## NbMoSn2S8 (space group Pmm2), neutral Mo-on-Sn antisite (site 1 of 2), 24-atom cell
r2SCAN+rVV10 results
average outward displacement of the defect's nearest neighbors: -0.171 Å
max. displacement of host atoms: 0.223 Å

## PdCs2Te2 (space group Pbam, No. 55), neutral tellurium-site vacancy (V_Te), 30-site supercell
r2SCAN meta-GGA results
average outward displacement of the defect's nearest neighbors: 0.075 Å
max. displacement of host atoms: 0.130 Å

## Sn2BaCs2S4 (space group C2/m, No. 12), neutral cesium-site vacancy (V_Cs), 27-site supercell
r2SCAN meta-GGA results
average outward displacement of the defect's nearest neighbors: -0.063 Å
max. displacement of host atoms: 0.353 Å

## ordered In0.25Ga0.75As0.75Sb0.25 (space group R3m, No. 160), neutral antimony-site vacancy (V_Sb), 32-site supercell
r2SCAN meta-GGA results
average outward displacement of the defect's nearest neighbors: -0.295 Å
max. displacement of host atoms: 0.548 Å

## VTiZr2S8 (space group P-3m1, No. 164), neutral titanium-on-zirconium antisite defect (Ti_Zr), 36-site supercell
r2SCAN+D3(BJ) results
average outward displacement of the defect's nearest neighbors: -0.098 Å

## ScRbS2O8 (space group P-3, No. 147), neutral oxygen-site vacancy (V_O) (4-fold site), 36-site supercell
HSE06 hybrid DFT results
remark: doubtful: the cells may differ in a second way, such as a distortion that only some of them made, so their differences needn't come from the stated change
average outward displacement of the defect's nearest neighbors: -0.074 Å
max. displacement of host atoms: 0.255 Å

## Ti3InN (space group Cmmm), neutral In-on-Ti antisite (15-fold site), 30-atom cell
r2SCAN meta-GGA results
average outward displacement of the defect's nearest neighbors: 0.158 Å
max. displacement of host atoms: 0.159 Å

## KH8N3 (space group C2221, No. 20), neutral hydrogen-site vacancy (V_H) (site 1 of 4), 48-site supercell
r2SCAN meta-GGA results
average outward displacement of the defect's nearest neighbors: 0.050 Å
max. displacement of host atoms: 0.526 Å

## HfTiSb (space group P4/nmm), neutral Hf-on-Sb antisite, 24-atom cell
r2SCAN meta-GGA results
average outward displacement of the defect's nearest neighbors: -0.015 Å
max. displacement of host atoms: 0.047 Å

## ordered Zr0.5Ti0.5PtSi (space group R3m, No. 160), neutral silicon-site vacancy (V_Si) (10-fold site), 24-site supercell
r2SCAN meta-GGA results
average outward displacement of the defect's nearest neighbors: 0.024 Å
max. displacement of host atoms: 0.195 Å

## Ir3RuO8 (space group Immm, No. 71), neutral ruthenium-on-iridium antisite defect (Ru_Ir) (site 2 of 2), 24-site supercell
r2SCAN meta-GGA results
average outward displacement of the defect's nearest neighbors: -0.013 Å
max. displacement of host atoms: 0.018 Å

## NaAlPO4F (space group C2/c), neutral F vacancy, 48-atom cell
HSE06 hybrid DFT results
average outward displacement of the defect's nearest neighbors: -0.055 Å
max. displacement of host atoms: 0.077 Å

## Ni4PtSc5 (space group P4/mmm, No. 123), neutral platinum-on-scandium antisite defect (Pt_Sc) (site 2 of 3), 40-site supercell
r2SCAN meta-GGA results
average outward displacement of the defect's nearest neighbors: 0.020 Å
max. displacement of host atoms: 0.304 Å

## Ag3As2O8 (space group P-1, No. 2), neutral silver-site vacancy (V_Ag) (5-fold site), 26-site supercell
r2SCAN meta-GGA results
average outward displacement of the defect's nearest neighbors: 0.167 Å
max. displacement of host atoms: 0.501 Å

## ordered In0.25Ga0.5Al0.25As (space group Pm, No. 6), neutral arsenic-site vacancy (V_As) (next to 2 Al, 1 Ga and 1 In), 32-site supercell
r2SCAN meta-GGA results
average outward displacement of the defect's nearest neighbors: -0.125 Å
max. displacement of host atoms: 1.000 Å

## CrCaNaH6 (space group F-43m, No. 216), neutral calcium-site vacancy (V_Ca), 36-site supercell
GGA-PBEsol results
average outward displacement of the defect's nearest neighbors: 0.279 Å
max. displacement of host atoms: 0.282 Å